{"formula": "monoclinic HfO2", "sg": "P21/c", "case": "Nb on Hf's site next to Sc on Hf's site, charge 0", "xc": "r2SCAN meta-GGA", "O Bader charge (one atom, 4.1 Å from the defect center) [e]": -1.34}
{"formula": "ZrO2(001) (monoclinic, hydroxylated, bridging OH at 7.5 nm⁻²)", "case": "surface O atom (bonded to H and 2 Zr, and to Hf of the adsorbate; 0.2 Å above the adsorbate-free surface's top heavy atom) beside the adsorbed product of the step O-HfCl3* + H2O → O-HfCl2(OH)* + HCl (earlier: HfCl4 binds at O-H and loses Cl as HCl), coverage 0.93 × 10¹⁴ cm⁻²", "xc": "r2SCAN on r2SCAN+rVV10 geometries", "remark": "the product may have lower forms", "net Bader charge of the oxygen atom in the ground state [e]": -1.39, "QTAIM charge of O in the presence of the core hole, including the hole's charge [e]": -0.88}
{"formula": "hydroxylated h-La2O3(0001) with 10.0 OH nm⁻²", "case": "surface O atom (bonded to 2 H and 2 La; donating an H bond to O; 0.2 Å above the adsorbate-free surface's top heavy atom) beside reacted B2H6 (rearranged), coverage 0.83 × 10¹⁴ cm⁻²", "xc": "r2SCAN on r2SCAN+rVV10 geometries", "remark": "one of several forms of this termination; the surface is metastable, as it has a lower form; other products may be lower; a little less sure, as it converged slowly", "QTAIM charge of O in the presence of the core hole, including the hole's charge [e]": -0.84}